Simulation summary

Ag(111) [Fm3̄m] on Ru₇B₃(0001) [P6₃mc] | r²SCAN+rVV10 | work of separation 3.08 J/m² | shortest distance across 2.67 Å | contact potential -0.0863 eV
Ba₂Nb₅O₉(001) [P4/mmm] on K₂Te(111) [Fm3̄m] | r²SCAN+rVV10 | shortest distance across 2.63 Å | interface dipole 1.07 eV
MgO(100) [Fm3̄m] on top of InSe(0001) [P6₃/mmc] | r²SCAN+rVV10 with HSE06 band edges | valence offset (film less substrate) -0.509 eV | conduction offset (film less substrate) 5.06 eV
Cmcm CaPtO3(011) on I-42d CuAlTe2(001) | r²SCAN+rVV10 with HSE06 band edges | valence offset (film less substrate) -1.57 eV | conduction offset (film less substrate) -0.577 eV
NaBr(100) [Fm3̄m] on Ag₃PS₄(100) [Pmn2₁] | r²SCAN+rVV10 | work of separation 0.276 J/m² | shortest distance across 2.68 Å | interface dipole -0.670 eV
NaCl(100) [Fm3̄m] on top of BaMoO₄(001) [I4₁/a] | r²SCAN+rVV10 with HSE06 band edges | valence offset (film less substrate) 0.173 eV | conduction offset (film less substrate) 1.33 eV
Au(111) [Fm3̄m]/SrS(100) [Fm3̄m] | r²SCAN+rVV10 with HSE06 band edges (remark: this method failed a lab check: a barrier's change between two metals on one substrate) | electron barrier 1.39 eV | hole barrier 2.02 eV
ThRh₃(110) [Pm3̄m] on CaMg₂Bi₂(0001) [P3̄m1] | r²SCAN+rVV10 | shortest distance across 2.54 Å | interface dipole 1.12 eV
Ru(0001) [P6₃/mmc] on BaTiO₃(110) [P4mm] | r²SCAN+rVV10 | shortest distance across 2.00 Å | interface dipole 1.46 eV
tetragonal ScTi₂C₃ (scandium titanium carbide) (space group I4/mmm) | r2SCAN meta-GGA | volume 11 Å³/atom
vertical MoSe₂/MoTe₂ heterostructure of monolayers | r²SCAN+rVV10 with HSE06 band edges (remark: this method failed a lab check: barrier for holes) | hole barrier from the lower sheet into the upper 0.472 eV
Pt(111)/MoSe₂ monolayer junction | r²SCAN+rVV10 | unrelaxed work of separation 1.05 J/m² | spacing 2.55 Å | work function of the contact 5.86 eV | change of vacuum level on adding the sheet -1.04 eV
F-43m GaP(110) on P21/m HfSe3(001) | r²SCAN+rVV10 | work of separation 0.336 J/m² | shortest distance across 3.20 Å | interface dipole 0.612 eV
P63/mmc WS2(0001) on F-43m AlAs(110) | r²SCAN+rVV10 with HSE06 band edges | valence offset (film less substrate) 0.222 eV | conduction offset (film less substrate) -0.254 eV
LuS(100) [Fm3̄m] on SrTiO₃(100) [Pm3̄m] | r²SCAN+rVV10 (remark: this method failed a lab check: work of separation) | work of separation 3.02 J/m²
LiCl(100) [Fm3̄m] on top of GaN(101̄0) [P6₃mc] | r²SCAN+rVV10 with HSE06 band edges | valence offset (film less substrate) -2.25 eV | conduction offset (film less substrate) 2.44 eV